Calculated properties

AuAg in P-3m1, (0001) surface, 9.5 Å film | DFT-PBEsol | DOS within ~0.2 eV of EF: 0.286 states/eV per atom
Mg3Y3CuZnGa in P3, neutral Y self-interstitial (Y_i), 27-atom cell | OFR2 | DOS within ~0.4 eV of EF: 0.654 states/eV per atom
Mg2BN2Br in C2/c | DFT (LDA) | theoretical smallest direct gap: 3.845 eV
HgSe(100) slab in Pmmn, 10.8 Å film | HISS+SOC | theoretical smallest direct gap: 1.474 eV; vs expt.: bulk HgSe (F-43m): band gap 0.0 eV (zero-gap material)
LiCu2TaSe2S2 in P2 | DFT-PBEsol | ε∞ (isotropic average): 5.377 | directionally averaged long-wavelength refractive index: 2.319
Ag2Se3STa2O14 in Pm | rev-vdW-DF2 | volume: 13.9 A^3/atom
MnFe2Ni2(0001) slab in R-3m, 8.0 Å film | DFT-r2SCAN | work function φ: 4.46 eV
FeAl2B2 in P4/mbm, neutral B-on-Fe antisite, 40-atom cell | DFT-r2SCAN | DOS within ~0.4 eV of EF: 0.262 states/eV per atom | spin polarization near the Fermi level: 3.09 % | total spin moment ms of the cell: 3.913 Bohr magnetons | maximum local spin moment: 0.953 Bohr magnetons
V3Rh5 in Amm2 | DFT-PBEsol | volume: 13.2 A^3/atom
Ti4AlC2S in P-6m2, neutral Ti vacancy (site 1 of 2), 32-atom cell, from the pure elements | DFT-r2SCAN | ΔEf: 4.82 eV
PtGeSb(001) slab in P21/c, 5.8 Å film | DFT-PBEsol | ⟨dNN⟩: 2.463 Å | distance between the top and bottom atomic planes of the slab: 2.926 Å | smallest interatomic separation: 2.408 Å
Ba2Mg2ScBi4 in C2/m, (001) surface, 21.6 Å film | mBEEF | DOS within ~0.2 eV of EF: 0.255 states/eV per atom